Computed values

When NiAl (Pm-3m) (in tension along [221], other stresses relaxed) is calculated with r2SCAN meta-GGA (remark: past the first instability in r2SCAN), the volume change at 25% tensile strain is 12.9 %.

When gaseous In(NCO)2 (name: bis(isocyanato)indium) is calculated with binary-encounter-Bethe (BEB) theory on Hartree-Fock orbitals with an ωB97M-V threshold (remark: this method missed its lab check), the peak total electron-impact ionisation cross-section is 11.5 Å².